Simulation summary

Q: What does r2SCAN+rVV10 give for tetragonal HfO2 in P42/nmc with Mg at 3.12% of the cation sites, compensating O vacancies at 1.56% and non-compensating O vacancies at 1.56% of the O sites (stress-free, one quasi-random Hf31MgO62 cell) (remark: the tetragonal cell is distorted, and is tetragonal only on average; the cell is held, and may deform if free)?
A: The average Born effective charge of Mg is 2.29 e, the average Born effective charge of Hf is 5.18 e and the average Born effective charge of O is -2.63 e.